We ran harmonic transition-state theory on optB88-vdW//rev-vdW-DF2 on hydrogen transfer from adsorbed H2O to the N-terminated ε-TaN(10-11) surface to form adsorbed OH (remark: the same calculation in rev-vdW-DF2 missed its lab check on barriers) and found that its log10 of the forward rate constant in s⁻¹ (200 °C) is 11.6, its log10 of the forward rate constant in s⁻¹ (300 °C) is 11.7, its log10 of the forward rate constant in s⁻¹ (400 °C) is 11.8, its log10 of the backward rate constant in s⁻¹ (300 °C, per site at unit coverages) is -4.5 and its log10 of the reaction probability per collision from the gas (300 °C) is 0.0. When the reaction Ti(N(CH3)2)2Cl* + Al(CH3)2Cl2* → Ti(N(CH3)2)2(CH3)Cl* + Al(CH3)Cl2* on Al-terminated Al3Ti(110) is calculated with rev-vdW-DF2 (remark: this method missed its lab check; only an estimate, as no saddle converged), the activation barrier from the separately adsorbed reactants is 1.37 eV. When a Ga atom (bonded to 4 O at 1.79 to 1.90 Å) in amorphous In-Ga-Zn-O (In:Ga:Zn = 1:2:1) (quenched sample no. 4, free of defects) is calculated with HSE06 on r2SCAN geometries (remark: such values missed their lab check; a learned potential made the glass), the quadrupole coupling C_Q of ⁷¹Ga is -17.7 MHz. When the reaction O-H* + MoOF4 → O-MoOF3* + HF on Cu2O(100) slab with 5.6 bridge-bonded OH per nm² (native Cu oxide model) (in-plane cell area 1.43 nm², pressure of the gas 10 Pa) is calculated with transition-state theory on optB88-vdW//r2SCAN+rVV10 (remark: r2SCAN+rVV10 missed its lab check on sticking probabilities; a lower path may exist; an electron probably moves on adsorption), the Arrhenius activation energy of the reaction from the adsorbed state (250 °C) is 0.72 eV and the log10 of the rate constant of the reaction from the adsorbed state in s⁻¹ (250 °C) is 6.1. We ran HSE06 (partly with r2SCAN force constants) + T-matrix and Boltzmann transport on an interstitial H atom in α-Al2O3 (No. 167) (charge state -1, free-carrier scattering neglected, defect concentration 1 × 10²⁰ cm⁻³) (remark: the same calculation in r2SCAN missed its lab check on dopants that give free carriers; the defect's scattering is probably a little low) and found that its mean phonon-defect scattering rate (2 THz) is 0.77 ns⁻¹, its mean phonon-defect scattering rate (3 THz) is 4.0 ns⁻¹, its mean phonon-defect scattering rate (4 THz) is 13 ns⁻¹, its mean phonon-defect scattering rate (6 THz) is 120 ns⁻¹, its mean phonon-defect scattering rate (8 THz) is 120 ns⁻¹ and its mean phonon-defect scattering rate (12 THz) is 140 ns⁻¹. When the reaction [C4H9O3P]H* + Hf(NMe2)4 → [C4H9O3P]Hf(NMe2)3* + HNMe2 (Hf(NMe2)4 = tetrakis(dimethylamido)hafnium) at a full inhibitor layer of butylphosphonic acid (bound by BuPO3H2 + OH* → PC4H10O3* + H2O; 0.7 per nm²) on methylated amorphous SiO2 as a model for SiOCH, with 2.8 Si–CH3 nm⁻² and 1.4 OH nm⁻² (in-plane cell area 1.45 nm², pressure of the gas 10 Pa) is calculated with transition-state theory on HSE06-D3(BJ)//r2SCAN+rVV10 (remark: not checked against measurements; one patch of a glass that a learned potential made; the slab may have a lower form; with estimated vibrations), the Arrhenius activation energy of desorption of the gaseous product (250 °C) is 0.65 eV and the log10 of the rate constant of desorption of the gaseous product in s⁻¹ (250 °C) is 11.4. When a 6-atom Cu cluster on Si0.5Ge0.5(100)-(2×1), with one H on each dimer atom (unreacted with the surface) is calculated with GGA-PBEsol (remark: the same calculation in r2SCAN+rVV10 missed its lab check; a larger cell may hold a lower, longer shape; rests on an intact structure that is metastable against reacting with the surface; the flat form isn't level), the energy of the heaped or upright form less the flat-lying form is -0.05 eV. We ran ωB97M-V/C-PCM//B3LYP-D4 on the aqueous cleavage of the Si-Ge bond of SiH2(GeH3)-GeH3 (a cluster model of SiGe) by water (helped by H3PO4) (3 further explicit waters, etchant at 1 mol/L, direct path with no adduct) (remark: this method missed its lab check; ωB97M-V's barriers for Ge and SiGe are far above those from measured etch rates) and found that its Gibbs energy barrier at 25 °C (largest rise from the reactants or any minimum reached first) is 137.5 kJ/mol and its log10 of the Eyring rate per bond in s⁻¹ (25 °C, 1 mol/L of etchant) is -11.3. We ran optB88-vdW//rev-vdW-DF2 on Si(CH3)3(N(C(CH3)(NCH3))(CH3)) adsorbed on Ir(111) (remark: the same calculation in rev-vdW-DF2 missed its lab check on binding energies) and found that its harmonic free energy of adsorption at 10 Pa (200 °C) is -0.18 eV, its harmonic free energy of adsorption at 10 Pa (300 °C) is 0.19 eV and its harmonic free energy of adsorption at 10 Pa (400 °C) is 0.55 eV. When Mo(CO)6 adsorbed on NH2/NH-terminated amorphous Si3N4 (4.3 NH2/nm², 4.3 NH/nm²) (1.16 nm² surface unit cell) is calculated with optB88-vdW//r2SCAN+rVV10 (remark: not checked against measurements; one patch of a glass that a learned potential made; the slab has a lower form), the molecular adsorption energy (negative if bound) is -0.62 eV. We ran transition-state theory on rev-vdW-DF2//r2SCAN+rVV10 (no better than guessing on published processes) on the initial uptake of bis(ethylcyclopentadienyl)ruthenium after the inhibitor bis(dimethylamino)dimethylsilane (100 Pa; a layer with a one-molecule gap in each cell wherever it stays) on pristine TiN(100) compared to amorphous Si3N4 bearing NH2 (4.3 nm⁻²) and NH (4.3 nm⁻²) (p_precursor = 10 Pa) (remark: this method missed its lab check on sticking probabilities; first steps on ideal surfaces, not a film's selectivity; one patch of a glass that a learned potential made; the limits are for a further step that takes 1 s or no time; the slab has a lower form; this approach missed its lab check on selectivity; uptake on Si3N4 is rough; uptake on TiN(100) is rough) and found that its lower limit of log10 of the uptake rate on TiN(100) over that on Si3N4 (150 °C) is 14.8, its lower limit of log10 of the uptake rate on TiN(100) over that on Si3N4 (250 °C) is 12.1, its lower limit of log10 of the uptake rate on TiN(100) over that on Si3N4 (350 °C) is 10.2, its upper limit of log10 of the uptake rate on TiN(100) over that on Si3N4 (150 °C) is 18.7, its upper limit of log10 of the uptake rate on TiN(100) over that on Si3N4 (250 °C) is 15.2 and its upper limit of log10 of the uptake rate on TiN(100) over that on Si3N4 (350 °C) is 12.9. When the gas-phase reaction Ge(OMe)4 → GeH(OMe)3 + HCHO is calculated with PBE0-D3(BJ) (remark: not checked against measurements), the activation enthalpy at 298 K (one step) is 260.7 kJ/mol and the activation entropy at 298 K and 1 bar (one step) is -1 J/(mol K).